Calculated properties

Task: estimate the a mean-field microkinetic model on rev-vdW-DF2 (worse than guessing on published processes) result for thermal ALD of Ru on Ru(0001) from Ru(C2H5)Cp(CO)2, then O3 (doses: 10 Pa for 2 s then 100 Pa for 10 s, with 5 s purges) (remark: this model missed its lab check; the model has no sink for the precursor's carbon, so any that stays limits growth; no sign that the precursor is stable; rests on which adsorbates are assumed to crowd each other; the precursor may go on decomposing, so the real window may end far lower; the film may be impure).
Answer: ALD window upper limit (scan range 50–400 °C) 400 °C

Q: What does a mean-field microkinetic model on rev-vdW-DF2 (worse than guessing on published processes) give for thermal ALD of Ir on Ir(111) from Ir(C2H4)2Cp, then N2O (doses: 10 Pa for 2 s then 100 Pa for 10 s, with 5 s purges) (remark: this model missed its lab check; the model has no sink for the precursor's carbon, so any that stays limits growth; no sign that the precursor is stable; rests on which adsorbates are assumed to crowd each other; the precursor may go on decomposing, so the real window may end far lower; the film may be impure; near this end, the outcome rests on a by-product's vapour pressure, which is very unsure; near this end, etching may be this functional's error)?
A: The ALD window upper limit (scan range 50–400 °C) is 375 °C.

Q: What does a mean-field microkinetic model on r2SCAN+rVV10//rev-vdW-DF2 (worse than guessing on published processes) give for thermal ALD of Rh on Rh(211) from Rh(CH2CHCH2)(CO)2, then O3, then H2 (doses: 10 Pa for 2 s then 100 Pa for 10 s then 100 Pa for 10 s, with 5 s purges) (remark: this model missed its lab check; every site acts as a step edge in the model; the precursor already loosens a ligand as it lands; the model has no sink for the precursor's carbon, so any that stays limits growth; no sign that the precursor is stable; the slab's lower magnetic state isn't used)?
A: The ALD window upper limit (scan range 50–400 °C) is 400 °C.